Calculated properties

When KRbAu2O4 (Amm2) (-1% biaxial strain in the (001) plane) is calculated with DFT-PBEsol (remark: doubtful), the lattice constant a is 6.009 Å, the lattice constant b is 4.464 Å and the mean distance to the nearest neighbour is 2.197 Å.

When V9Co3Ge7 (P-6) is calculated with DFT-PBE, the lattice constant a is 9.227 Å and the lattice constant c is 3.540 Å.

When CaNi4O8 (R-3m) is calculated with DFT-PBE, the lattice constant a is 5.740 Å, the lattice constant c is 16.73 Å, the density is 4.204 g/cm³, the mean distance to the nearest neighbour is 1.946 Å, the shortest distance from Ni to its first shell of neighbours is 1.898 Å and the longest distance from Ni to its first shell of neighbours is 1.998 Å.

We ran rev-vdW-DF2 on hexagonal W3MoTe8 (P-6m2) (ε_biax = +3% in the (0001) plane) and found that its lattice constant a is 3.641 Å, its lattice constant c is 27.78 Å, its density is 8.684 g/cm³, its mean distance to the nearest neighbour is 2.756 Å, its shortest distance from Te to its first shell of neighbours is 2.753 Å and its longest distance from Te to its first shell of neighbours is 2.756 Å.